DFT results

Within DFT-r2SCAN, an O atom (bonded to 2 Ga and 1 Zn; 2.88 Å from the defect) at an O vacancy holding one H (charge +1; as H on metal; the missing O was bonded to 1 Ga and 3 Zn; nearest metals Ga at 1.9 Å, Zn at 2.1 Å, Zn at 2.7 Å, Ga at 2.8 Å and Zn at 3.1 Å) in Ga-Zn-O in the amorphous phase (Ga:Zn at. ratio 1:1) (remark: not checked against measurements; a learned potential made the glass; without the cell's charged background, about 0.2 eV higher per unit of positive charge; with the core hole its sign may differ) is found to have an initial-state O 1s core-level binding energy shift relative to the O average in the defect-free film of 0.11 eV and a change in the atom's initial-state O 1s binding energy on introducing the defect of 0.29 eV. Within DFT-r2SCAN, an O atom (bonded to 1 In, 2 Ga and 1 Zn; to 1 In and 2 Ga without the defect; 3.04 Å from the defect) at interstitial H (charge -1; as H on metal; nearest metals Zn at 1.6 Å, Ga at 2.2 Å, Ga at 2.6 Å, Ga at 3.0 Å and Zn at 3.1 Å) in In-Ga-Zn oxide (amorphous, 1:1:4 metal atomic ratio) (remark: not checked against measurements; a learned potential made the glass; usually not the lowest form at this charge; includes a lasting rearrangement of the glass; without the cell's charged background, about 0.2 eV higher per unit of positive charge; with the core hole its sign may differ) is found to have an initial-state O 1s core-level binding energy shift relative to the O average in the defect-free film of 0.05 eV and a change in the atom's initial-state O 1s binding energy on introducing the defect of 0.06 eV. An O atom (bonded to 4 In; 3.44 Å from the defect) at an O vacancy (charge 0; the missing O was bonded to 4 In; nearest metals In at 1.7 Å, In at 2.3 Å, In at 2.6 Å, In at 2.7 Å and Ga at 2.9 Å) in amorphous In-Ga oxide (In:Ga = 3:1) was studied in DFT-r2SCAN (remark: not checked against measurements; a learned potential made the glass; it may ionize in a larger cell; with the core hole its sign may differ), where its initial-state O 1s core-level binding energy shift relative to the O average in the defect-free film equals 0.07 eV and its change in the atom's initial-state O 1s binding energy on introducing the defect equals -0.06 eV. Within DFT-r2SCAN, an O atom (bonded to 3 Ga; 2.99 Å from the defect) at an O vacancy with one H 2.2 Å away (charge -1; as H on metal; the missing O was bonded to 1 In, 1 Ga and 2 Zn; the metals nearest to the vacant site are Ga at 1.7 Å, Zn at 1.8 Å, Zn at 2.3 Å, In at 2.4 Å and Zn at 2.9 Å) in InGaZnO$_4$ (amorphous, quench rate = 3 K/ps) (remark: not checked against measurements; a learned potential made the glass; metals trap two of the electrons, and in HSE06 such forms are almost never as stable as charge +1; without the cell's charged background, about 0.2 eV higher per unit of positive charge; with the core hole its sign may differ) is found to have an initial-state O 1s core-level binding energy shift relative to the O average in the defect-free film of -0.26 eV and a change in the atom's initial-state O 1s binding energy on introducing the defect of -0.07 eV. An O atom (bonded to 3 In; 2.85 Å from the defect) at interstitial H (charge -1; as a hydroxyl; nearest metals In at 2.7 Å, In at 2.8 Å, In at 2.9 Å, In at 3.2 Å and In at 3.7 Å) in amorphous In2O3 was studied in DFT-r2SCAN (remark: not checked against measurements; a learned potential made the glass; metals trap two of the electrons, and in HSE06 such forms are almost never as stable as charge +1; without the cell's charged background, about 0.2 eV higher per unit of positive charge; with the core hole its sign may differ), where its initial-state O 1s core-level binding energy shift relative to the O average in the defect-free film equals -0.57 eV and its change in the atom's initial-state O 1s binding energy on introducing the defect equals 0.13 eV. An O atom (of a hydroxyl; neighbours In at 2.17 Å (which has 6 O), In at 2.20 Å (6 O), In at 2.27 Å (6 O); H at 0.974 Å; 0.97 Å from the defect) at an O vacancy holding two H (charge +2; as one H on metal and a hydroxyl; the missing O was bonded to 1 In and 2 Ga; nearest metals Ga at 2.0 Å, Ga at 2.1 Å, In at 2.4 Å, In at 3.0 Å and Ga at 3.7 Å) in amorphous In-Ga oxide (In:Ga = 2:1) was studied in DFT-r2SCAN (remark: not checked against measurements; a learned potential made the glass; without the cell's charged background, about 0.2 eV higher per unit of positive charge; with the core hole its sign may differ), where its initial-state O 1s core-level binding energy shift relative to the O average in the defect-free film equals 1.58 eV and its change in the atom's initial-state O 1s binding energy on introducing the defect equals 2.16 eV. Within DFT-r2SCAN, an O atom (bonded to 3 In and 1 Zn; 2.23 Å from the defect) at an O vacancy holding two H (charge +2; as one H on metal and a hydroxyl; the missing O was bonded to 2 In and 1 Zn; nearest metals In at 1.8 Å, Zn at 2.5 Å, Zn at 2.7 Å, In at 2.8 Å and Zn at 3.2 Å) in In-Ga-Zn oxide (amorphous, 2:1:2 metal atomic ratio) (remark: not checked against measurements; a learned potential made the glass; the structure isn't a minimum in HSE06; includes a lasting rearrangement of the glass; without the cell's charged background, about 0.2 eV higher per unit of positive charge; with the core hole its sign may differ) is found to have an initial-state O 1s core-level binding energy shift relative to the O average in the defect-free film of 0.04 eV and a change in the atom's initial-state O 1s binding energy on introducing the defect of -0.08 eV. Within DFT-r2SCAN, an O atom (bonded to 1 In, 1 Ga and 2 Zn; to 1 In, 1 Ga and 1 Zn without the defect; 2.68 Å from the defect) at an O vacancy (charge 0; the missing O was bonded to 1 In and 2 Ga; nearest metals Ga at 1.1 Å, Ga at 1.7 Å, In at 2.6 Å, In at 3.0 Å and Zn at 3.3 Å) in In-Ga-Zn oxide (amorphous, 2:1:1 metal atomic ratio) (remark: not checked against measurements; a learned potential made the glass; with the core hole its sign may differ) is found to have an initial-state O 1s core-level binding energy shift relative to the O average in the defect-free film of -0.07 eV and a change in the atom's initial-state O 1s binding energy on introducing the defect of 0.00 eV.